With ωB97M-V/SMD//B3LYP-D4, we obtain for the oxidation of the Si–Ge bond in the SiGe cluster model SiH3-GeH3 by ClO⁻ in water (3 extra explicit waters, c(etchant) = 1 mol/L, oxidation in one step) (remark: this method missed its lab check) an electronic energy ΔE of the prereaction complex referenced to the free reactants of -21.9 kJ/mol, an electronic energy of the transition state relative to the separated reactants (Si-O forms, Ge-O forms, Si-Ge breaks and O-Cl breaks) of -1.5 kJ/mol and an electronic energy change from the isolated reactants to the product complex of -450.1 kJ/mol.
Calculations on an O atom (bonded to 1 In, 1 Ga and 1 Zn; 3.60 Å from the defect) at interstitial H (charge +1; as a hydroxyl; nearest metals Zn at 2.6 Å, In at 2.6 Å, In at 2.7 Å, Zn at 2.9 Å and Ga at 3.2 Å) in melt-quenched amorphous InGaZnO4 (quench rate 270 K/ps) with HSE06 on r²SCAN geometries (remark: such values missed their lab check; a learned potential made the glass; includes a lasting rearrangement of the glass) yield a ¹⁷O NMR quadrupolar coupling parameter C_Q of 5.48 MHz.
With r²SCAN on HSE06 geometries, we obtain for the F–Zn complex (FO–ZnAl) in α-alumina (charge +1, spin 1/2, about C1 symmetry, nucleus: Zn with 4 O at 1.88 to 2.17 Å, part of the defect, 2.4 Å from the atom with the most spin) (remark: the isotropic part lacks core polarization) a ⁶⁷Zn Fermi contact parameter a of -23.5 MHz and a Zn-67 anisotropic HFCC A_dip (A∥ = A_iso + 2A_dip) of -6.17 MHz.
With HSE06 ΔSCF on r²SCAN geometries, we obtain for an oxygen divacancy (VO–VO) in rhombohedral perovskite lanthanum aluminate (charge +2, atom: Al with 5 O at 1.80 to 1.87 Å, 2.0 Å from the defect) (remark: such values missed their lab check, which had only other elements) a ΔBE(Al 2p) vs. defect-free bulk of 0.14 eV.
With transition-state theory on r²SCAN+rVV10, we obtain for an isolated Au adatom on Ag(111) under 3% biaxial compressive strain (remark: not checked against measurements; only a scale, as the barrier is under 3 kT) a site-to-site jump frequency per path along the easiest direction at 25 °C of 1.4e+11 s⁻¹, a site-to-site jump frequency per path along the easiest direction at 100 °C of 2.1e+11 s⁻¹, a site-to-site jump frequency per path along the easiest direction at 250 °C of 3.4e+11 s⁻¹ and a site-to-site jump frequency per path along the easiest direction at 400 °C of 4.4e+11 s⁻¹.
With DD-PBE0 on HSE06 geometries, we obtain for the Ga–N complex (GaGe–NGe) in diamond-cubic germanium (Fd-3m) (at the measured lattice, charge -1, spin 1/2, about C3v symmetry, nucleus: Ge with 4 Ge at 2.44 to 2.50 Å, 2.5 Å from the atom with the most spin, mean of 6 alike) (remark: the cell is far too small for this state; sensitive to the k-mesh) a net spin within the atom's Voronoi cell of 0.019 electrons.
With HSE, we obtain for Cu replacing Cd (CuCd) in Mg3CdTe4 (P-43m) (ordered alloy) (remark: this method missed its lab check on levels) an E_ZPL (electron capture, initial charge 0) of 2.07 eV, a dFC (electron capture, initial charge state 0) of 0.25 eV, a mean phonon energy Eph for capture of an electron by the 0 charge state of 25 meV, a lower-bound estimate of the Huang–Rhys parameter S for electron trapping in charge state 0 of 9.9, a classical electron capture barrier for charge state 0 of 3.30 eV and a vertical emission energy for radiative electron capture by the 0 state of 1.82 eV.
With HSE, we obtain for Zn on Y's site in cubic Y2O3 (Ia-3) (charge +2, spin 3/2, on the Y site with 6 O at a mean 2.28 Å, about C3 symmetry, nucleus: Y with 6 O at 2.22 to 2.33 Å, 2.3 Å from the atom with the most spin, mean of 3 alike) (remark: a lower, rearranged state exists; the ground state is unsure) a net spin within the atom's Voronoi cell of -0.007 electrons, a s-orbital spin population in the atom's PAW sphere of -0.002 electrons, a PAW-sphere p spin population of the atom of -0.004 electrons, an atomic d spin population ρd (PAW sphere) of -0.009 electrons and a f-orbital spin population in the atom's PAW sphere of 0.002 electrons.
With r²SCAN+rVV10, we obtain for tetragonal P42/nmc HfO2 with Gd substituting 12.5% of the cation sites and charge-compensating vacancies on 3.12% of the O sites (0% biaxial strain relative to the polar phase's (111) plane, lowest-energy orientation for this phase, one Hf28Gd4O62 SQS cell) (remark: the tetragonal cell is distorted, and is tetragonal only on average) an average Born effective charge of Gd of 4.02 e, an average Born effective charge of Hf of 5.21 e and an average Born effective charge of O of -2.61 e.
With r²SCAN with semicore states, we obtain for an O atom (bonded to 1 Ga and 2 Zn at 1.89 to 1.95 Å) in amorphous In-Ga-Zn oxide (In:Ga:Zn = 5:1:3) (defect-free, quenched sample 6) (remark: such values missed their lab check; a learned potential made the glass) a ¹⁷O NMR quadrupolar coupling parameter C_Q of 4.11 MHz.
With rev-vdW-DF2//r²SCAN+rVV10, we obtain for the removal of one surface atom as CCl(g) on originally adsorbate-free diamond(100) with rows of non-buckled dimers in 2×1 order, with 4.0 Cl nm⁻² added by adsorption (1.01 nm² slab cell) (remark: not checked against measurements; an upper bound; its electronic state is in doubt; r2SCAN+rVV10's magnetism here may be an artefact) an E_rem, lowest value among the sites found, any ligands sourced from the surface of 8.69 eV.
With LC-ωPBE-D3(BJ)/SMD//B3LYP-D4, we obtain for the aqueous-phase hydrolysis of the Ta-O linkage by water in the TaO(OH)2-OTaO(OH)2 cluster representing Ta2O5 (hydrolysis pathway, in pure water, 6 extra water molecules treated explicitly) (remark: this method missed its lab check; the change with temperature is unreliable; the metal has fewer neighbors than in many solids, so may react far more easily than its film; the metal may hold too few waters; ωB97M-V's barriers on metals are below measured ones; forms with a further bridge, which can be much lower, were left out) a log10 of the Eyring rate constant per bond (s⁻¹) in pure water at 80 °C of 3.0 and a log10 of the Eyring rate constant per bond (s⁻¹) in pure water at 160 °C of 4.7.
With LAK on r²SCAN geometries, we obtain for an O atom (bonded to 3 In and 1 Ga; to 3 In without the defect; 3.11 Å from the defect) at interstitial H (charge -1; as a hydroxyl; nearest metals Zn at 2.5 Å, In at 2.5 Å, Zn at 2.5 Å, Zn at 2.6 Å and In at 2.7 Å) in amorphous In-Ga-Zn oxide (In:Ga:Zn = 2:1:3) (remark: such values missed their lab check; a learned potential made the glass; it may ionize in a larger cell; metals trap two of the electrons, and in HSE06 such forms are almost never as stable as charge +1) a ¹⁷O NMR quadrupolar coupling parameter C_Q of -2.00 MHz.
Calculations on a Zn atom (bonded to 4 O and 1 H; to 5 O without the defect; 2.14 Å from the defect) at an O vacancy holding one H (charge +1; as H on metal; the missing O was bonded to 2 In and 2 Zn; nearest metals Zn at 2.2 Å, Zn at 2.3 Å, In at 2.3 Å, In at 2.6 Å and In at 3.0 Å) in amorphous indium zinc oxide with an atomic In:Zn ratio of 2:1 with LAK on r²SCAN geometries (remark: such values missed their lab check; a learned potential made the glass) yield a ⁶⁷Zn C_Q of 18.9 MHz.
Calculations on the La–La complex (LaHf–LaZr) in HZO (Pc) (polar orthorhombic phase, Hf and Zr in alternate (001) planes, charge -1, spin 1/2, about C1 symmetry, nucleus: O with 2 Hf at 2.14 to 2.21 Å, 1 O at 2.26 Å and 1 Zr at 2.26 Å, with the most spin) with HSE (remark: this charge is never the stable one; the defect's images may have set the spin's place) yield a ¹⁷O isotropic hyperfine coupling constant of -60.3 MHz, an axial component of the ¹⁷O hyperfine tensor, (A∥ − A_iso)/2 of -88.2 MHz, an oxygen-17 quadrupole coupling constant (QCC) of -8.38 MHz, a nuclear quadrupole coupling asymmetry η of 0.06, a net spin within the atom's Voronoi cell of 0.552 electrons and a s-orbital spin population in the atom's PAW sphere of 0.011 electrons.
With G0W0@ωB97X-D3(BJ)//ωB97X-D3(BJ), we obtain for gaseous Mg(NCO)2 (name: bis(isocyanato)magnesium) an IE of occupied level 1, numbered from the top with degenerate levels merged of 11.0 eV.